Computed values

rev-vdW-DF2 run on hydroxyl-covered monoclinic ZrO2(001) with 7.5 bridged OH groups per nm², band of the symmetric Zr-O stretch of OH bonded to Hf and two Zr (one mode per cell) at the reacting site after the step O-H* + HfCl4 → O-HfCl3* + HCl, 1.1 nm² supercell (remark: the product may have lower forms) finished: mean length of the stretching bonds = 2.272 Å
PBEsol on r2SCAN geometries run on Ta2C in P-3m1, Cr migration by the vacancy mechanism, on Ta's site, paired with a vacancy of Ta finished: magnetic moment of Cr (in the lowest state) = 1.25 μB
r2SCAN on HSE06 geometries run on monoclinic HfO2 in P21/c, lutetium-on-hafnium substitution adjacent to a copper interstitial, charge +1, spin 1/2, about C1 symmetry, nucleus: O with 1 Cu at 1.92 Å and 3 Hf at 2.14 to 2.21 Å, 1.92 Å from the atom with the most spin (remark: in a test radical the isotropic part was over 25% off the all-electron value) finished: isotropic ¹⁷O hyperfine coupling a = -43.7 MHz, axial ¹⁷O hyperfine coupling b (A∥ = a + 2b) = -18.3 MHz
rev-vdW-DF2 run on reaction Ir(CH2CHCHCH2)(Cp)* → Ir(CH2CHCHCH2)* + (Cp)* on Ir(211) precovered with 5.5 H per nm², 1.82 nm² surface supercell (remark: this method missed its lab check on clean surfaces' barriers; the barrier may be far too high, as the path may not begin at the reactant's lowest pose; DFT didn't follow the whole path) finished: activation barrier from the adsorbed reactant = 1.52 eV, energy of the transition state relative to the gas-phase reactant = -1.80 eV
DFT-PBEsol run on single-layer α-In2Se3-structured Ga2SeTe2 with atomic planes Se/Ga/Te/Ga/Te from the bottom up, the polar form is the one with its fourfold metal below, in a form with one fourfold metal, as in the polar form, but sheared, on its own relaxed lattice (remark: not checked against measurements; rough, as the gap is nearly or fully closed; the gap closes away from the polar form, so it's sensitive to the k-mesh) finished: energy relative to the polar form = -2.91 meV per 5-atom cell
r2SCAN on HSE06 geometries run on monoclinic Ga2O3, lithium-on-gallium substitution, charge -1, spin 1/2, on the Ga site with 4 O at a mean 1.84 Å, about Cs symmetry, nucleus: Li with 4 O at 1.83 to 2.03 Å, part of the defect, 2.03 Å from the atom with the most spin finished: isotropic ⁷Li hyperfine coupling a = -3.67 MHz, axial ⁷Li hyperfine coupling b (A∥ = a + 2b) = 2.54 MHz, quadrupole coupling eQVzz/h of ⁷Li = -0.15 MHz, net spin on the atom (in its Voronoi cell) = -0.003 electrons
DFT-PBEsol run on a 3-atom Ti cluster on Rh(111), lowest flat-lying form finished: shortest Ti-Ti distance within the cluster = 3.35 Å, shortest distance to a surface Rh atom = 2.22 Å, net Bader charge on the cluster = 3.08 e, net Hirshfeld spin moment on the cluster = 0.0 μB, adhesion energy against the free cluster frozen in this shape (positive if bound) = 17.19 eV
RPBE on r2SCAN geometries run on molybdenum silicide Mo3Si in Pm-3n, cobalt-on-molybdenum substitution (remark: not checked against measurements) finished: solution energy (against bulk Co and bulk Mo) = 1.06 eV
LAK on r2SCAN geometries run on bulk InP (F-43m) in which N substitutes for 6.25% of the P (N_N = 1.2×10²¹ cm⁻³), neutral dopant repeated periodically, cell clamped at the dopant-free r2SCAN+rVV10 lattice, SO coupling ignored (remark: not checked against measurements) finished: number of free carriers per dopant in the host's bands = 0.00
RPBE//rev-vdW-DF2 run on CH3I adsorbed on Ni/Si-terminated NiSi(010) (axes b < a < c) (remark: the same calculation in rev-vdW-DF2 missed its lab check) finished: adsorption energy (negative if bound) = -0.02 eV, formation energy (against CH4(g), HI(g) and H2(g)) = 0.71 eV
rev-vdW-DF2 run on one Al atom adsorbed on the bare (0001) surface of α-Al2O3 (remark: the same calculation in r2SCAN+rVV10 missed its lab check on metal adatoms) finished: adsorption energy from the free atom (negative if bound) = -2.624 eV
r2SCAN+rVV10 run on unsupported 8-cation-layer Hf0.5Zr0.5O2 (111) slab cleaved from the centrosymmetric orthorhombic Pbcn phase, indices in the a, b, c = 4.9, 5.7, 5.2 Å setting, Hf/Zr alternating plane by plane, adsorbate-free (remark: not checked against measurements; it may have no barrier to the lower form; only metastable) finished: mean bond length of O bound to 2 cations (at the face with the lower vacuum level) = 1.99 Å, mean Bader charge of O bound to 2 cations (at the face with the lower vacuum level) = -1.27 e, mean bond length of O bound to 3 cations (at the face with the lower vacuum level) = 2.13 Å, mean Bader charge of O bound to 3 cations (at the face with the lower vacuum level) = -1.35 e
r2SCAN ΔSCF on r2SCAN+rVV10 geometries run on OH-terminated α-cristobalite SiO2(101) bearing 4.9 single Si–OH groups per square nanometer, C atom (in C2H5Cl2HfO2; bonded to 2 H, O and C; one of 2 alike) of the adsorbed product of the step O-HfCl3* + glycol → O-HfCl2(OCH2CH2OH)* + HCl (earlier: HfCl4 binds at O-H and loses Cl as HCl), surface coverage 0.61 nm⁻² (remark: not checked against measurements; the product may have lower forms) finished: core-level C 1s binding-energy shift (relative to C bonded to 2 H, O and C in gaseous glycol, a mean over 2 such atoms) = 0.15 eV, initial-state part of the C 1s shift (relative to C bonded to 2 H, O and C in gaseous glycol, a mean over 2 such atoms) = 1.18 eV, final-state (screening) part of the C 1s shift (relative to C bonded to 2 H, O and C in gaseous glycol, a mean over 2 such atoms) = -1.03 eV
r2SCAN+rVV10 run on clean Y2O3(111), bixbyite (D5_3) structure, ligand transfer O* + MoF6 → O-MoF5* + F*, which hands F to a top Y atom (originally bonded to 5 O), surface unit cell of 1.94 nm² (remark: its electronic state is in doubt) finished: zero-point correction to the reaction energy (from the separated reactants to the product) = 0.03 eV
TASK run on tungsten vacancy close to the h-BN/ML-WSe2 interface, distance 3.2 Å from interface 2 into the WSe2 monolayer, site bonded to 6 Se atoms (remark: one site in one model; one charge is only metastable; includes a wider rearrangement of the stack; not converged with the cell's size; the same calculation in HSE06 missed its lab check) finished: transition level above valence band of monolayer WSe2 (+1/0) = -0.38 eV
r2SCAN+rVV10//rev-vdW-DF2 run on reaction Ni(iPr-amd)2(g) + 2 SiH2I2(g) → NiSi2(s) + 2 CH3CH(CH3)NCHCH3(g) + 2 C2H2(g) + 2 HCN(g) + 3 H2(g) + 4 HI(g), iPr-amd: N,N'-diisopropylacetamidinate (remark: this method missed its lab check, putting depositions too far uphill) finished: electronic reaction energy = 11.78 eV, reaction free energy with each gas at 1 bar (200 °C) = 3.43 eV, reaction free energy with each gas at 1 bar (300 °C) = 1.97 eV, reaction free energy with each gas at 1 bar (400 °C) = 0.50 eV